Computed values

## ordered BeSnAs1.5P0.5 (#5), oxygen at the arsenic position, site 4c at 0.25 0.74 0.7, in the growth that favours it most
r2SCAN with HSE06 band edges results
remark: further charges may be stable
defect formation energy of the +1 charge state for E_F at the valence band edge: 3.59 eV
defect formation energy of the -1 charge state for E_F at the valence band edge: 3.85 eV
defect formation energy of the -2 charge state for E_F at the valence band edge: 4.98 eV
defect formation energy of the -3 charge state for E_F at the valence band edge: 6.47 eV

## AsCa4OP (#107), carbon at the arsenic position
DD-RSH-CAM results
(+/0) charge transition level above the VBM: 0.65 eV
(+/0) charge transition level below the CBM: 1.68 eV
(0/−) charge transition level above the VBM: 1.15 eV
(0/−) charge transition level below the CBM: 1.18 eV

## chromium dichloride (#58), (1 0 0) surface, top layer Cl, then Cr
r2SCAN+U results
tensile surface stress τ averaged over in-plane directions: 0.2 N/m

## AgCoF6 (#2), (0 1 0) surface, top layer F, then F and F
r2SCAN+U+rVV10 results
m_loc of the uppermost Co sites: 2.93 μB

## V3MoS8 (Cm), (100) surface, ending in 2 S over 2 V and, on the other side, ending in 2 S over VMo
r2SCAN+rVV10 results
surface energy γ̄ (mean of top and bottom surfaces): 0.20 J m-2
E_cleav: 25.0 meV/Å²
average isotropic surface stress (positive = tensile): 0.1 N/m

## SrCa2Te3 (Immm), Ca on Sr's site, in the growth that favours it most
r2SCAN+rVV10 with HSE06 band edges results
defect formation energy of the +2 charge state for E_F at the valence band edge: 0.86 eV
defect formation energy of the +1 charge state for E_F at the valence band edge: 0.30 eV
defect formation energy of the 0 charge state for E_F at the valence band edge: -0.06 eV

## BiCa2O4 (#227), (1 1 1) surface, top layer half a plane of Ca, then Bi, from the bulk band edges
hybrid DFT (HSE06) results
VBM depth below vacuum: 4.00 eV

## Sc0.631Y0.369N (#225), substitutionally disordered alloy
DFT (r2SCAN) results
mixing energy: 63.2 meV per atom
enthalpic interaction parameter: 0.543 eV per shared site
D_calc: 4.94 g/cm3
relative volume deviation from Vegard's law: 0.8 %

## tantalum(IV) oxide (#61), (3 0 2) surface, top layer 0.125 O (out of TaO2), then half a plane of TaO2, TaO1.875 (out of TaO2) and TaO2
DFT (r2SCAN) results
tensile surface stress τ averaged over in-plane directions: 0.6 N/m

## ordered LiTa0.125Nb0.875O3 (#146), hydrogen in an interstitial position, in the growth that favours it most
r2SCAN with HSE06 band edges results
energy of defect formation with the Fermi level at the gap centre: -0.05 eV

## Ba3SnP3 (P21/c), (100) surface, ending in Ba over SnP, from the bulk band edges
hybrid DFT (HSE06) results
VBM depth below vacuum: 3.20 eV

## hafnium(IV) silicate (#141), silicon vacancy next to phosphorus at the silicon position
hybrid DFT (HSE06) results
remark: P_Si–v_Si(-5) has rearranged away from the named sites; P_Si–v_Si(-5) may not be converged; P_Si–v_Si can rearrange into a lower defect; some electrons of P_Si(-5) may be the host's own; P_Si(-5) may not be converged; v_Si(-4) may not be converged; v_Si can rearrange into a lower defect
binding energy E_b (positive = bound) for E_F at the CBM: -2.90 eV